First-principles data

Cr$_3$GeP [Cmcm] | DFT-PBEsol | density: 6.545 g/cm³ | mean distance to the nearest neighbour: 2.317 Å | lattice constant a: 2.937 Å | lattice constant b: 12.51 Å | lattice constant c: 7.171 Å | mean distance from the Ge site to its 6 nearest neighbours: 2.561 Å
Ta$_3$NbSn$_2$S$_{12}$ [P1] | DFT-PBEsol | density: 5.270 g/cm³ | mean distance to the nearest neighbour: 2.353 Å | lattice constant a: 6.068 Å | lattice constant b: 6.537 Å | lattice constant c: 10.31 Å | mean distance from the S site to its first shell of neighbours: 2.445 Å
Ge4SSe2Te [P4mm] | DFT-PBEsol | density: 5.624 g/cm³ | mean distance to the nearest neighbour: 2.612 Å | lattice constant a: 3.972 Å | lattice constant c: 11.38 Å | mean distance from the Ge site to its first shell of neighbours: 2.806 Å
FeAu$_{12}$In$_3$ [P4/mmm] | DFT-r2SCAN | density: 15.96 g/cm³ | mean distance to the nearest neighbour: 2.908 Å | lattice constant a: 4.183 Å | lattice constant c: 16.43 Å | mean distance from the Au site to its 12 nearest neighbours: 2.941 Å
CuCdGe$_2$As$_4$ [I$\bar{4}$] | DFT-r2SCAN | density: 5.545 g/cm³ | mean distance to the nearest neighbour: 2.424 Å | lattice constant a: 5.763 Å | lattice constant c: 11.20 Å | mean distance from the Cu site to its 4 nearest neighbours: 2.372 Å
Zr$_5$GaCd$_2$ [I4/mcm] | DFT-r2SCAN | density: 7.263 g/cm³ | mean distance to the nearest neighbour: 2.856 Å | lattice constant a: 11.24 Å | lattice constant c: 5.434 Å | mean distance from the Cd site to its 10 nearest neighbours: 3.073 Å
Ag$_3$Rh$_3$Ir$_6$Al$_4$ [Cm] | DFT-PBEsol | density: 13.69 g/cm³ | mean distance to the nearest neighbour: 2.562 Å | lattice constant a: 10.72 Å | lattice constant b: 7.991 Å | lattice constant c: 7.192 Å | β of the conventional cell: 131.8 °
Cd3Zn4S3Se4 [R3m] | DFT-r2SCAN | density: 6.167 g/cm³ | mean distance to the nearest neighbour: 2.652 Å | lattice constant a: 3.792 Å | lattice constant c: 65.58 Å | mean distance from the Zn site to its 6 nearest neighbours: 2.645 Å
CsMoSeO$_6$ [P312] | DFT-r2SCAN | density: 4.377 g/cm³ | mean distance to the nearest neighbour: 2.009 Å | lattice constant a: 5.148 Å | lattice constant c: 6.675 Å | mean distance from the Se site to its 6 nearest neighbours: 1.867 Å
C$_{12}$H$_{10}$Cl$_2$ZnN$_2$O$_4$ [P$\bar{1}$] | r²SCAN+D3(BJ) | density: 1.992 g/cm³ | mean distance to the nearest neighbour: 1.251 Å | lattice constant a: 3.555 Å | lattice constant b: 6.556 Å | lattice constant c: 13.98 Å | mean distance from the Zn site to its 6 nearest neighbours: 2.369 Å
Ga$_3$AlNSb$_3$ [R3m] | DFT-r2SCAN | density: 5.217 g/cm³ | mean distance to the nearest neighbour: 2.381 Å | lattice constant a: 4.116 Å | lattice constant c: 40.06 Å | mean distance from the N site to its 4 nearest neighbours: 2.275 Å
BaRh2Ge2 [I4/mmm] | DFT-r2SCAN | density: 7.586 g/cm³ | mean distance to the nearest neighbour: 2.641 Å | lattice constant a: 4.190 Å | lattice constant c: 12.18 Å | mean distance from the Ge site to its 4 nearest neighbours: 2.433 Å
Cs$_2$MgPbP$_2$ [P$\bar{4}$m2] | DFT-r2SCAN | density: 4.716 g/cm³ | mean distance to the nearest neighbour: 3.142 Å | lattice constant a: 4.956 Å | lattice constant c: 8.017 Å | mean distance from the Pb site to its 4 nearest neighbours: 2.814 Å
MgCuAlTe3 [Cm] | DFT-HSE06 | density: 4.646 g/cm³ | mean distance to the nearest neighbour: 2.631 Å | lattice constant a: 14.50 Å | lattice constant b: 4.355 Å | lattice constant c: 6.232 Å | β of the conventional cell: 115.3 °
K$_2$BaPb$_2$Te$_4$ [C2/m] | DFT-PBEsol | density: 5.511 g/cm³ | mean distance to the nearest neighbour: 3.154 Å | lattice constant a: 19.00 Å | lattice constant b: 4.540 Å | lattice constant c: 9.059 Å | β of the conventional cell: 118.4 °
Cu$_3$Sc$_3$SiSe$_8$ [P$\bar{4}$] | DFT-HSE06 | density: 4.355 g/cm³ | mean distance to the nearest neighbour: 2.427 Å | lattice constant a: 5.805 Å | lattice constant c: 11.15 Å | mean distance from the Sc site to its 4 nearest neighbours: 2.577 Å
CoCu [R$\bar{3}$m], at 10 GPa | DFT-r2SCAN | density: 9.506 g/cm³ | mean distance to the nearest neighbour: 2.437 Å | shortest distance from Cu to another atom: 2.437 Å
Co$_2$Pd$_3$ [C2/m] | DFT-PBEsol | density: 11.06 g/cm³ | mean distance to the nearest neighbour: 2.590 Å | lattice constant a: 8.395 Å | lattice constant b: 3.717 Å | lattice constant c: 5.927 Å | β of the conventional cell: 134.8 °
Sc4FePd2Zn [R-3m] | DFT-r2SCAN | density: 6.172 g/cm³ | mean distance to the nearest neighbour: 2.735 Å | lattice constant a: 4.598 Å | lattice constant c: 22.66 Å | mean distance from the Fe site to its 8 nearest neighbours: 2.764 Å
CaIrPd [Imma] | DFT-r2SCAN | density: 10.25 g/cm³ | mean distance to the nearest neighbour: 2.782 Å | lattice constant a: 5.152 Å | lattice constant b: 5.426 Å | lattice constant c: 7.850 Å | mean distance from the Pd site to its 6 nearest neighbours: 2.712 Å
In$_3$P$_2$As [I$\bar{4}$m2] | DFT-HSE06 | density: 5.014 g/cm³ | mean distance to the nearest neighbour: 2.575 Å
Cs$_2$PoI$_6$ [Fm$\bar{3}$m], +4.5% biaxial strain in the (110) plane | DFT-r2SCAN | density: 4.437 g/cm³ | mean distance to the nearest neighbour: 3.274 Å | shortest distance from I to its first shell of neighbours: 3.017 Å | longest distance from I to its first shell of neighbours: 3.029 Å | strain normal to the (110) plane: -1.969 %
PdB2SiO6 [R-3] | DFT-r2SCAN | density: 4.761 g/cm³ | mean distance to the nearest neighbour: 1.505 Å | lattice constant a: 4.578 Å | lattice constant c: 14.53 Å | mean distance from the Pd site to its 6 nearest neighbours: 2.261 Å
Y4AlS3 [I4/mmm] | DFT-r2SCAN | density: 4.372 g/cm³ | mean distance to the nearest neighbour: 2.815 Å | lattice constant a: 5.661 Å | lattice constant c: 11.35 Å | mean distance from the Al site to its 6 nearest neighbours: 2.849 Å